We ran MACE-MPA-0 (machine-learned potential) on Ba5Sb2OTe (space group P4/mmm, #123) and found that its mean atomic volume is 39.4 Å3/atom.
When ZrCrSi4C6 (space group Pmm2, #25) (under uniaxial strain of -2% in the [001] direction) is calculated with DFT-r2SCAN, the mean atomic volume is 11.3 Å3/atom.